* RuO2 (110), bare, reaction HfCl4 → HfCl3* + Cl*, 1.18 nm² cell: r²SCAN+rVV10 (remark: r2SCAN+rVV10's magnetism here may be an artefact) Hf–Cl separation at the saddle point for the bond that breaks 2.70 Å, lower limit on the imaginary-mode wavenumber at the TS 82 cm^-1, zero-point correction to the TS energy referenced to the separated reactants 0.02 eV
* W(110), with half a layer of O in threefold hollows (2×1), reaction MoO2Cl2 → MoOCl2* + O*, 1.13 nm² cell, gas at 10 Pa: transition-state theory on optB88-vdW//r²SCAN+rVV10 (remark: r2SCAN+rVV10 missed its lab check on sticking probabilities; a bond of the adsorbed molecule is much longer than in the gas; a higher saddle may lie on the way; a structure isn't fully relaxed; the path was followed in a higher electronic state; the product can fall back, so it assumes a further step that takes 1 s; with estimated vibrations) log₁₀ of the net reaction rate per surface site (s⁻¹) at 150 °C, side reactions ignored 2.8, log₁₀ of the net reaction rate per surface site (s⁻¹) at 250 °C, side reactions ignored 2.4, log₁₀ of the net reaction rate per surface site (s⁻¹) at 350 °C, side reactions ignored 2.1, log₁₀ of the net reaction rate per surface site (s⁻¹) at 450 °C, side reactions ignored 0.9
* bare Mo(110), reaction MoO2Cl2 → MoO2Cl2* (between the inhibitors) at a full inhibitor layer of 1-octanethiol (bound by OctSH → C8H17S* + ½ H2; 5.9 per nm²), less one molecule per cell,, 1.54 nm² cell, gas at 10 Pa: transition-state theory on r²SCAN+rVV10 (remark: not checked against measurements; from a constrained structure, not a true saddle; the reference layer relaxed to a lower form; the top may be a constrained point on the way into the layer; with estimated vibrations) log₁₀ of the net reaction rate per surface site (s⁻¹) at 250 °C, side reactions ignored 2.2, log₁₀ of the net reaction rate per surface site (s⁻¹) at 400 °C, side reactions ignored 1.6, log₁₀ of the net reaction rate per surface site (s⁻¹) at 550 °C, side reactions ignored 1.3
* adsorbate-free amorphous HfO2, reaction Hf(NMe2)4 → Hf(NMe2)3* + NMe2* (Hf(NMe2)4 = tetrakis(dimethylamido)hafnium) at a full inhibitor layer of butanethiol (bound by BuSH → C4H9S* + H*; 0.8 per nm²), 1.19 nm² cell, gas at 10 Pa: transition-state theory on r²SCAN+rVV10 (remark: not checked against measurements; an unconfirmed saddle; one patch of a glass that a learned potential made; with estimated vibrations) Arrhenius activation energy at 250 °C, relative to the adsorbed state 1.36 eV, log10 of the frequency factor for reaction of the adsorbed molecule in s⁻¹ at 250 °C 13.1, decadic logarithm of the rate coefficient in s⁻¹ for reaction out of the adsorbed state at 250 °C 0.0, common logarithm of the rate coefficient for the reverse process (per second) at 250 °C 8.6, base-10 logarithm of the per-site forward rate in s⁻¹ at 250 °C, assuming no reverse reaction 0.0
* Cu(111) (clean surface), HfCl4 adsorbed on a full inhibitor layer of octylphosphonic acid (bound by OctPO3H2 → PC8H18O3* + ½ H2; 5.4 per nm²), 1.48 nm² cell: r²SCAN+rVV10 (remark: not checked against measurements) molecular ΔE_ads (negative for binding) -0.34 eV
* clean c-TaN(100), distorted, full inhibitor layer of 3-hexyne (bound by hexyne → C6H9* + ½ H2), 1.54 nm² cell, 3.2 molecules per nm²: optB88-vdW//r²SCAN+rVV10 (remark: r2SCAN+rVV10 missed its lab check on layers' densities and losses; its electronic state is in doubt) mean reaction energy per molecule -2.01 eV
* a-Al2O3 with a surface OH coverage of 7.2 per nm², reaction [C8H17O3P]H* + MoO2Cl2 → [C8H17O3P]MoO2Cl* + HCl at a full inhibitor layer of octylphosphonic acid (bound by OctPO3H2 → OctPO3H2*; 4.5 per nm²), less one molecule per cell,, 1.11 nm² cell: ωB97M-V//r²SCAN+rVV10 (remark: not checked against measurements; from a constrained structure, not a true saddle; one patch of a glass that a learned potential made; the products lie above the transition state; the reference layer relaxed to a lower form; the slab has a lower form) E_TS relative to the separated reactants -0.45 eV
* Cu2O(100) with 5.6 bridging OH per nm² (a model of copper's native oxide), carrying the product of Mo(cht)(CO)3 → Mo(cht)(CO)2* + CO, reaction Mo(cht)(CO)2* + H2 → Mo(cht)(CO)2(H2) (which leaves the surface), 1.43 nm² cell, gas at 10 Pa: transition-state theory on rev-vdW-DF2//r²SCAN+rVV10 (remark: not checked against measurements; the reference surface relaxed to a lower form) log₁₀ of the net reaction rate per surface site (s⁻¹) at 150 °C, side reactions ignored -5.3, log₁₀ of the net reaction rate per surface site (s⁻¹) at 250 °C, side reactions ignored -3.6, log₁₀ of the net reaction rate per surface site (s⁻¹) at 350 °C, side reactions ignored -2.4, log₁₀ of the net reaction rate per surface site (s⁻¹) at 450 °C, side reactions ignored -1.5
* amorphous MoO3 with 4.1 OH per nm² (a model of molybdenum's native oxide), reaction MoCl5 → MoCl4* + Cl* at a full inhibitor layer of (dimethylamino)trimethylsilane (bound by SiMe3(NMe2) + H* → SiC3H9* + C2H7N; 2.7 per nm²), less one molecule per cell,, 1.46 nm² cell: r²SCAN+rVV10 (remark: not checked against measurements; a structure isn't fully relaxed; a surface atom is drawn up, over an unknown barrier; from a constrained structure, not a true saddle; one patch of a glass that a learned potential made) E_TS relative to the separated reactants 0.11 eV, activation barrier relative to the adsorbed state 1.30 eV, increase in TS energy caused by the inhibitor, relative to the uninhibited surface, each at its best site 0.88 eV
* a-TiO2 with a surface OH coverage of 4.1 per nm², reaction O-H* + Mo(C6H6)2 → O-Mo(C6H6)(C6H6·H)*, 1.46 nm² cell, gas at 10 Pa: transition-state theory on rev-vdW-DF2//r²SCAN+rVV10 (remark: this method missed its lab check on sticking probabilities; a lower path may exist; a structure isn't fully relaxed; an electron probably moves on adsorption; one patch of a glass that a learned potential made; the adsorbed molecule is an ion; the path was followed in a higher electronic state; the product can fall back, so it assumes a further step that takes 1 s; with estimated vibrations) log₁₀ of the net reaction rate per surface site (s⁻¹) at 150 °C, side reactions ignored -5.9, log₁₀ of the net reaction rate per surface site (s⁻¹) at 250 °C, side reactions ignored -4.8, log₁₀ of the net reaction rate per surface site (s⁻¹) at 350 °C, side reactions ignored -5.8, log₁₀ of the net reaction rate per surface site (s⁻¹) at 450 °C, side reactions ignored -6.7
* hydroxylated hexagonal La2O3(0001), with 10.0 OH per nm², reaction MoO2Cl2 → MoO2Cl* + Cl*, 1.20 nm² cell, gas at 10 Pa: transition-state theory on r²SCAN+rVV10 (remark: this method missed its lab check on sticking probabilities; a higher saddle may lie on the way; an unconfirmed saddle; other bonds change too; the product is barely a minimum; the slab has a lower form; the surface has many forms, and lower ones may exist; with estimated vibrations) common logarithm of the rate coefficient for the reverse process (per second) at 250 °C 12.4
* a-WO3 with 4.1 OH/nm² (W native oxide model), reaction [C4H9O3P]H* + HfCl4 → [C4H9O3P]HfCl3* + HCl at a full inhibitor layer of butylphosphonic acid (bound by BuPO3H2 + OH* → PC4H10O3* + H2O; 1.4 per nm²), 1.46 nm² cell, gas at 10 Pa: transition-state theory on rev-vdW-DF2//r²SCAN+rVV10 (remark: not checked against measurements; an unconfirmed saddle; one patch of a glass that a learned potential made; with estimated vibrations) Arrhenius activation energy at 250 °C, relative to the adsorbed state 0.38 eV, decadic logarithm of the rate coefficient in s⁻¹ for reaction out of the adsorbed state at 250 °C 9.3, log10 of the probability of reaction per gas-surface collision at 250 °C -0.1